Calculated properties

PBE predicts that the (11$\bar{2}$0) face of rhombohedral sodium niobate in R3c, #161 (8.2 Å thick film) has an ionization potential (IP) of 7.16 eV. PBE gives the (001) face of Ge1 N2 O1 Si1 in P2$_{1}$, #4 (9.7 Å thick film) an ionization potential (IP) of 6.44 eV.